DFT results

[TASK] tetragonal GeO6Ti2 (001) (P42/mnm), 8.8 Å film: EA = 4.10 eV
[rev-vdW-DF2] rhombohedral dibismuth tritelluride, sheet, 2 layers: EA = 4.70 eV [lab value: Bi2Te3 (R-3m): electron affinity = 5.2 eV]
[MS0] Mg4SeTe3 (R3m), (11-20) surface, 11.2 Å film: EA = 2.99 eV
[r2SCAN-L] tetragonal MgSSe2Zn2 (100) (I-4m2), 9.9 Å film: EA = 3.54 eV
[LDA] CaMgSb2, (100) film, about 9 Å thick ({100} on the underlying tetragonal axes): EA = 3.83 eV
[HSE06] tetragonal Cs3O4Ta (100) (I-42m), 9.2 Å film: EA = 1.62 eV
[MS-B86bl] orthorhombic Br2LuS2Sc (Pmm2), sheet, 2 layers (remark: doubtful): EA = 4.24 eV
[HSE06] KNa2VO4, (100) film, about 14 Å thick (on the ordered crystal's own axes), with S for the outermost O: EA = 3.85 eV
[HSE06+D3] monoclinic S2Se3TeZr3 (Cm), sheet, 1 layer: EA = 4.94 eV
[r2SCAN] orthorhombic As2BaCaZn (010) (Cmc21), 8.5 Å film: EA = 1.53 eV
[TASK] NaTaN2 (I-42d), (110) surface, 15.0 Å film: EA = 1.13 eV
[vdW-DF-cx] hexagonal Ba3C3N3Rh (0001) (P63/m), 5.7 Å film: EA = 0.89 eV